* gas-phase reaction SiH3F + H2 → SiH4 + HF: ωB97M-V//ωB97X-D3(BJ) quantum tunnelling correction factor at 100 °C from the Eckart model for the highest transition state 2.7, quantum tunnelling correction factor at 200 °C from the Eckart model for the highest transition state 1.8, quantum tunnelling correction factor at 300 °C from the Eckart model for the highest transition state 1.5, quantum tunnelling correction factor at 400 °C from the Eckart model for the highest transition state 1.3
* the gas-phase ligand exchange Rh(EtCp)(chd) + AlCl3 → Rh(chd)Cl + Al(EtCp)Cl2, chd: 1,3-cyclohexadiene: ωB97M-V//ωB97X-D3(BJ) quantum tunnelling correction factor at 100 °C from the Eckart model for the highest transition state 1, quantum tunnelling correction factor at 200 °C from the Eckart model for the highest transition state 1, quantum tunnelling correction factor at 300 °C from the Eckart model for the highest transition state 1, quantum tunnelling correction factor at 400 °C from the Eckart model for the highest transition state 1